First-principles data

rev-vdW-DF2 run on dissociation of adsorbed HCOOH into adsorbed COOH and H on CO-precovered Ir(111) (3.9 CO per nm²), slab area 1.03 × 10⁻¹⁴ cm² per cell (remark: this method missed its lab check on clean surfaces' barriers) finished: ETS − EIS, with the adsorbed reactant as initial state = 0.77 eV, reverse activation energy relative to the separately adsorbed products = 1.24 eV, change in transition-state energy from the clean surface, with both energies relative to the gas = 0.19 eV
rev-vdW-DF2 run on elementary step cyclo[CH₂CH₂CHCHCH]* → c-C5H6* + H* on the aluminum-terminated NiAl(100) surface (remark: this method missed its lab check; the barrier may be too low, as DFT didn't follow the whole path) finished: ETS − EIS, with the adsorbed reactant as initial state = 0.86 eV
RPBE//rev-vdW-DF2 run on the reaction CH3CH(CH3)OH* → CH3CH(CH3)O* + H* on Mo(110) precovered with 1.8 CH2CHCHCH2 per nm², 1.12 nm² cell (remark: the layer has a lower arrangement that the search missed; the reactant is unbound in this method, so this means little) finished: ETS − EIS, with the adsorbed reactant as initial state = 0.36 eV
optB88-vdW//rev-vdW-DF2 run on reaction Al(CH3CH(CH2)CH3)(iPr-amd)* → Al(CH3CH(CH2)CH3)* + iPr-amd* on Al/Cu-terminated θ-CuAl2(101), iPr-amd: N,N'-diisopropylacetamidinate (remark: the same calculation in rev-vdW-DF2 missed its lab check; the barrier may be too low, as DFT didn't follow the whole path) finished: ETS − EIS, with the adsorbed reactant as initial state = 1.13 eV
RPBE//rev-vdW-DF2 run on the reaction Rh(CH2CHCH2)3* → Rh(CH2CHCH2)2* + CH2CHCH2* on Rh(111) precovered with 3.2 CH2CHCH2 per nm², 1.57 nm² cell (remark: only an estimate, as no saddle converged; the reactant is unbound in this method, so this means little) finished: ETS − EIS, with the adsorbed reactant as initial state = 3.17 eV
optB88-vdW//rev-vdW-DF2 run on reaction Si₃H₈* → SiH₃SiHSiH₃* + H* on Si-terminated TaSi₂(101̄2) precovered with 3.9 N(CH₃)₂ per nm², slab area 1.53 × 10⁻¹⁴ cm² per cell (remark: the same calculation in rev-vdW-DF2 missed its lab check on clean surfaces' barriers; an adsorbed state may be short-lived; it may split as it lands; the saddle has no imaginary mode on a rigid slab; the layer rearranges into a higher form than its reference, and a lower one may exist; the saddle is mainly another motion than the bond's breaking) finished: ETS − EIS, with the adsorbed reactant as initial state = 1.18 eV
optB88-vdW//rev-vdW-DF2 run on TaN(101̄1) surface reaction Ta(CH₃O)₅(NH₃)* → Ta(CH₃O)₅(NH₂)* + H* (ε phase, N-terminated slab) (remark: the same calculation in rev-vdW-DF2 missed its lab check; the barrier may be too low, as DFT didn't follow the whole path) finished: ETS − EIS, with the adsorbed reactant as initial state = 1.17 eV
optB88-vdW//rev-vdW-DF2 run on reaction Ru(cymene)(tmm)* → Ru(cyclo[C(C(CH3)2)CHCHC(CH3)CHCH])(tmm)* + H* on Ru(0001) precovered with 10.1 H per nm², 1.59 nm² cell, cymene: p-cymene, tmm: trimethylenemethane (remark: the same calculation in rev-vdW-DF2 missed its lab check on clean surfaces' barriers; the search may have missed a lower arrangement of the layer) finished: ETS − EIS, with the adsorbed reactant as initial state = 0.29 eV, change in transition-state energy from the clean surface, with both energies relative to the gas = 0.39 eV